DFT results

1. Sc2CuN (space group P4/nmm): PBEsol phonon-limited resistivity along the most conductive direction at 300 K 13.99 micro-ohm cm, resistivity anisotropy ρ_max/ρ_min 17.12, resistivity due to phonon scattering at 77 K, calculated with Ziman's formula 1.68 micro-ohm cm, phonon-limited TCR at 300 K 0.442 % per K, Drude relaxation time at 300 K 20.5 fs, ħω_p (PBEsol) 3.43 eV
2. ZnMo2TiC2 (space group P63/mmc, hexagonal), spin-orbit: if heavy: r²SCAN phonon-limited resistivity along the most conductive direction at 300 K 37.96 micro-ohm cm, resistivity anisotropy ρ_max/ρ_min 1.23, phonon-limited resistivity at 77 K from the Ziman formula (r2SCAN, including any spin-orbit correction) 3.92 micro-ohm cm, relative increase in electron-phonon resistivity with temperature at 300 K in r²SCAN (spin-orbit correction included, if any) 0.455 % per K, Drude relaxation time at 300 K (r2SCAN, with any spin-orbit correction) 12.6 fs, plasma frequency ωp (r²SCAN, with any spin-orbit correction) 3.10 eV
3. Tb2Ni6InAl9 (space group P6/mmm): r²SCAN phonon-limited resistivity along the most conductive direction at 300 K 7.66 micro-ohm cm, resistivity anisotropy ρ_max/ρ_min 3.09, phonon-limited resistivity at 77 K from the Ziman formula (r2SCAN) 1.76 micro-ohm cm, temperature coefficient of the phonon-limited resistivity at 300 K in r2SCAN 0.383 % per K, r2SCAN Drude scattering time τ at 300 K 19.8 fs, Drude plasma frequency calculated with r2SCAN 4.21 eV
4. CoFe5MnV (space group C2/m, monoclinic): PBEsol phonon-limited resistivity along the most conductive direction at 300 K 16.56 micro-ohm cm, average transport spin polarization P (phonon scattering only) -6 %, magnitude of the mean phonon-limited current spin polarization 6 %, phonon-limited current spin polarization P, maximized over direction 15 %
5. V4NiB4 (space group C2/m): PBEsol phonon-limited resistivity along the most conductive direction at 300 K 21.06 micro-ohm cm, resistivity anisotropy ρ_max/ρ_min 1.69, resistivity due to phonon scattering at 77 K, calculated with Ziman's formula 1.18 micro-ohm cm, phonon-limited TCR at 300 K 0.470 % per K, Drude relaxation time at 300 K 18.9 fs, ħω_p (PBEsol) 3.25 eV
6. AlB2-type Ga2Ba: r²SCAN phonon-limited resistivity along the most conductive direction at 300 K 64.76 micro-ohm cm, resistivity anisotropy ρ_max/ρ_min 3.33, phonon-limited resistivity at 77 K from the Ziman formula (r2SCAN) 16.70 micro-ohm cm, temperature coefficient of the phonon-limited resistivity at 300 K in r2SCAN 0.348 % per K, r2SCAN Drude scattering time τ at 300 K 6.8 fs, Drude plasma frequency calculated with r2SCAN 2.92 eV
7. Zr3Be2Ge2 (space group Immm): PBEsol phonon-limited resistivity along the most conductive direction at 300 K 13.23 micro-ohm cm, resistivity anisotropy ρ_max/ρ_min 2.62, resistivity due to phonon scattering at 77 K, calculated with Ziman's formula 2.29 micro-ohm cm, phonon-limited TCR at 300 K 0.399 % per K, Drude relaxation time at 300 K 18.9 fs, ħω_p (PBEsol) 3.57 eV
8. NiFeGd (space group Imma, orthorhombic): PBEsol phonon-limited resistivity along the most conductive direction at 300 K 41.17 micro-ohm cm, average transport spin polarization P (phonon scattering only) -62 %, magnitude of the mean phonon-limited current spin polarization 62 %, phonon-limited current spin polarization P, maximized over direction 67 %
9. fluorite-type CuAl2 (space group Fm-3m): PBEsol phonon-limited resistivity along the most conductive direction at 300 K 3.90 micro-ohm cm, resistivity anisotropy ρ_max/ρ_min 1.00, resistivity due to phonon scattering at 77 K, calculated with Ziman's formula 0.36 micro-ohm cm, phonon-limited TCR at 300 K 0.402 % per K, Drude relaxation time at 300 K 19.2 fs, ħω_p (PBEsol) 8.07 eV
10. Al2Zn2Ag5Ru6Ge3 (space group P4/mmm, tetragonal): PBEsol phonon-limited resistivity along the most conductive direction at 300 K 11.14 micro-ohm cm, resistivity anisotropy ρ_max/ρ_min 4.70, resistivity due to phonon scattering at 77 K, calculated with Ziman's formula 2.56 micro-ohm cm, phonon-limited TCR at 300 K 0.358 % per K, Drude relaxation time at 300 K 11.8 fs, ħω_p (PBEsol) 5.23 eV
11. ZrY2Sr6N6 (space group P-31m, trigonal), spin-orbit: if heavy: r²SCAN phonon-limited resistivity along the most conductive direction at 300 K 23.22 micro-ohm cm, resistivity anisotropy ρ_max/ρ_min 18.23, phonon-limited resistivity at 77 K from the Ziman formula (r2SCAN, including any spin-orbit correction) 5.47 micro-ohm cm, relative increase in electron-phonon resistivity with temperature at 300 K in r²SCAN (spin-orbit correction included, if any) 0.376 % per K, Drude relaxation time at 300 K (r2SCAN, with any spin-orbit correction) 25.3 fs, plasma frequency ωp (r²SCAN, with any spin-orbit correction) 2.39 eV
12. RbPt6Cd6 (space group Immm): r²SCAN phonon-limited resistivity along the most conductive direction at 300 K 14.49 micro-ohm cm